First-principles data

According to r²SCAN, Nb2CuGa (space group P4/mmm, #123) has a ρλ figure of merit along the worst transport axis of 20.2 ×10⁻¹⁶ Ω m². According to r2SCAN+U, TlUO3 (space group Pm-3m) has a formation energy from the elements of -2.75 eV atom⁻¹. According to r²SCAN, AgAu6Sb (space group Fmmm, #69) has a 5p orbital population per Sb atom (occupied states) of 3.5 and an antimony 5p band centre (filled states only, Fermi level at zero) of -4.34 eV. At the HSE06 level, CdGa2Cl4 (space group Pbam) shows a theoretical smallest direct gap of 3.40 eV and a theoretical energy gap including spin-orbit interaction of 3.39 eV. According to r²SCAN, CoPd2S2 (space group Ibam, #72) has a plasma frequency of 2.51 eV, a √⟨v_F²⟩ of 2.72 ×10⁵ m/s, a ρ0λ product of 23.3 ×10⁻¹⁶ Ω m², an ωp,min of 2.43 eV, a largest intraband plasma frequency of 2.62 eV and a figure of merit ρλ along the optimal transport axis of 22.5 ×10⁻¹⁶ Ω m². According to r2SCAN shifted to the HSE06 gap, Sr2(CN2)ICl (space group Cm) has a photon energy at which the direct absorption coefficient reaches 1 μm⁻¹ of 5.63 eV, a theoretical absorption edge offset above Eg of 0.38 eV, a photon energy at which the direct absorption coefficient reaches 10 μm⁻¹ of 5.85 eV, an absorption coefficient at 589 nm from direct transitions of 0.00 per μm and an ideal solar cell efficiency for a 0.5 μm thick absorber with direct absorption only of 0.0 %. According to r²SCAN, Ti2Ru (space group I4/mmm) has a mean net atomic charge of Ti from Bader analysis of 0.89 e and a mean net atomic charge of Ru from Bader analysis of -1.74 e. According to r2SCAN+rVV10, Ba4SbPCl2 (space group P2/m) has a 3p orbital population per P atom (occupied states) of 5.0, a barycentre of the filled part of the P 3p band referenced to the valence band edge Ev of -0.70 eV, a 3p orbital population per Cl atom (occupied states) of 5.8 and a barycentre of the filled part of the Cl 3p band referenced to the valence band edge Ev of -4.89 eV. According to r²SCAN, MgAuZn4 (space group Cmcm, #63) has a CIE L* of 91, an a* value of 2, a b* of -1 and a chroma C* of 2. At the r2SCAN+rVV10 level, C14H21BrO3 (space group P2_1, #4) shows an effective hole mass parallel to b of 5.4 m₀, a mh* at 4° from [101] of 6.2 m₀ and a mh* at 14° from [10−1] of 15 m₀. According to r²SCAN, ThFe2Si2 (space group I4/mmm, #139) has a magnetic moment per atom of 0.00 μB/atom. At the r²SCAN level, Ba2Au3AlSn4 (space group P-4m2, #115) shows a mean net atomic charge of Ba from Bader analysis of 1.30 e, a mean net atomic charge of Au from Bader analysis of -1.04 e, a mean net atomic charge of Al from Bader analysis of 0.84 e and a mean net atomic charge of Sn from Bader analysis of -0.08 e. According to r²SCAN, ScMo2O7F (space group P2/c, #13) has a 3d orbital population per Sc atom (occupied states) of 1.0, a barycentre of the filled part of the Sc 3d band referenced to the valence band edge Ev of -3.35 eV, a 4d orbital population per Mo atom (occupied states) of 3.3, a barycentre of the filled part of the Mo 4d band referenced to the valence band edge Ev of -4.07 eV, a 2p orbital population per O atom (occupied states) of 4.7 and a barycentre of the filled part of the O 2p band referenced to the valence band edge Ev of -2.37 eV. At the r²SCAN level, MgAg4Ga2 (space group Fddd, #70) shows a ρλ figure of merit along the worst transport axis of 21.3 ×10⁻¹⁶ Ω m². At the r²SCAN level, Ni3AuSi6 (space group R-3m, #166) shows a 3d orbital population per Ni atom (occupied states) of 8.9, a nickel 3d band centre (filled states only, Fermi level at zero) of -3.75 eV, a 5d orbital population per Au atom (occupied states) of 9.5, a gold 5d band centre (filled states only, Fermi level at zero) of -5.53 eV, a 3p orbital population per Si atom (occupied states) of 2.9 and a silicon 3p band centre (filled states only, Fermi level at zero) of -5.04 eV. According to r²SCAN, Cu5Al3 (space group Cmmm, #65) has a DOS at the Fermi level of 0.18 per eV per atom. According to r²SCAN, Pb2UTeO8 (space group P2_1/c, #14) has a ΔE(VB1–VB2) of 0.19 eV. According to r²SCAN, HfAgAu (space group I4mm, #107) has an absolute value of the spin moment μS at the Hf site (SOC included) of 0.15 μ_B and a net spin magnetic moment including spin–orbit interaction of 0.28 μB per formula unit. At the r²SCAN level, CaPt4B (space group P6/mmm, #191) shows a reflectance at 450 nm of 51 %, a reflectance at 550 nm of 57 %, a reflectance at 633 nm of 59 % and a reflectance at 650 nm of 59 %. According to r2SCAN+rVV10, K3MgIn3Cl8 (space group R-3m, #166) has a barycentre of the filled part of the Cl 3p band referenced to the valence band edge Ev of -2.45 eV. According to r²SCAN, CrMnRuSb (space group F-43m) has a logarithmic volume derivative of the magnetic moment of 1.34 and a bulk modulus (K) of 122 GPa. According to r²SCAN, TiInBi (space group Ima2, #46) has a magnetic moment per atom of 0.00 μB/atom. At the r2SCAN+rVV10 level, Li2CaZrCl8 (space group P-1) shows an atomic volume of 24.9 Å³/atom. At the r²SCAN level, PtAgZn6 (space group P-6m2, #187) shows a formation energy from the elements of -0.21 eV atom⁻¹. At the r²SCAN level, ScZrCu4Al2 (space group P4/mmm, #123) shows an interband contribution to ε2 at 3 eV of 11 and an interband contribution to ε2 at 5 eV of 11. At the r²SCAN level, Pd2Au5Al (space group Pbam, #55) shows a reflectance at 450 nm of 51 %, a reflectance at 550 nm of 56 %, a reflectance at 633 nm of 63 % and a reflectance at 650 nm of 65 %. At the r²SCAN level, Sc2Mg2CuAuZn2 (space group P-4m2, #115) shows a NN Mg–Cu separation of 2.80 Å, a NN Mg–Zn separation of 2.80 Å, a NN Sc–Cu separation of 2.80 Å, a NN Sc–Zn separation of 2.80 Å and a NN Mg–Au separation of 2.84 Å. At the r2SCAN+rVV10 level, La2RhSe (space group R-3m, #166) shows an interband contribution to ε2 at 0.5 eV of 4.9, an interband contribution to ε2 at 0.75 eV of 7.7, an interband contribution to ε2 at 1 eV of 7.5, an interband contribution to ε2 at 1.25 eV of 4.4, an interband contribution to ε2 at 1.5 eV of 11 and an interband contribution to ε2 at 2 eV of 8.1. According to r²SCAN, Ni9AlGe2 (space group P4/mmm, #123) (remark: metallic, and in good metals electrons carry most of the heat) has a K/G of 2.05, a longitudinal speed of sound of 6.28 km s⁻¹, a shear wave velocity of 3.42 km s⁻¹, an average elastic wave velocity vm of 3.81 km s⁻¹, a Debye temperature θD of 510 K and a κph,min of 1.5 W/(m K). According to r2SCAN+rVV10, NaBeInBr4 (space group P21/m) has an atomic volume of 27.8 Å³/atom. At the r²SCAN level, CaTa2Al4 (space group I4/mmm) shows a principal EFG component Vzz at the Ca site of 1.40 ×10²¹ V/m², a Ca-site field-gradient asymmetry parameter of 0.00, a modulus of the calcium nuclear quadrupole coupling e²Qq/h of 1.38 MHz, a position of the highest-frequency peak in the calcium NQR spectrum of 0.296 MHz, a principal EFG component Vzz at the Ta site of -25.9 ×10²¹ V/m² and a Ta-site field-gradient asymmetry parameter of 0.00. At the r²SCAN level, TaNb14Ga (space group P4/mmm, #123) shows a Ta 5d contribution to N(EF) in states per eV per Ta atom of 0.87, a Nb 4d contribution to N(EF) in states per eV per Nb atom of 1.15, a Ga 4s contribution to N(EF) in states per eV per Ga atom of 0.10 and a Ga 4p contribution to N(EF) in states per eV per Ga atom of 0.33.